Calculated properties

Compound, Symmetry, Case, Theory, Remark, Result
tetragonal ZnLiRbTe₂, I4̄m2, same cell size and shape as KLiZnTe₂, r2SCAN, -, compression modulus 29 GPa
Mg6TiO8, Fm-3m, -, PET-OMAD-S (machine-learned potential), without LO-TO splitting, highest optical phonon frequency at Γ 643 cm⁻¹
monoclinic Al₄CdSbAs₃Se, Pm, +0.75% biaxial strain parallel to (100), HSE06, -, calculated minimum direct energy gap 1.554 eV; hole effective mass (harmonic mean over directions) 0.302 m₀; total energy per atom referenced to zero strain 1.139 meV per atom; mean biaxial stress (tension positive) 1.032 GPa
rhombohedral Ga₂MgGeO₆, R3̄, -, PBEsol, -, onset energy of strong light absorption (abs. coeff. 10/μm) 4.473 eV; 589 nm reflectivity 11.17 %; RI at 589 nm 2.004; Im(ñ) at 589 nm 0.000; RI at 193 nm 2.292; Im(ñ) at 193 nm 0.352
monoclinic Rh₂ZnSe₄, C2/m, -, PBEsol, -, volume per atom 18.9 A^3/atom
rhombohedral Si₂C₃, R3m, at 4 GPa, r2SCAN+rVV10, doubtful: the cell's symmetry or starting geometry may have kept it from a lower structure, DOS within ~0.2 eV of EF 0.121 states/eV per atom
C15 Ir₂U, -, -, optPBE-vdW, -, DOS within ~0.2 eV of EF 1.568 states/eV per atom; spin polarization ratio near the Fermi energy 40.89 %; maximum local spin moment 1.325 μB
AuPd2CuSn2, P3m1, -, HSE06, -, E_form -0.38 eV/atom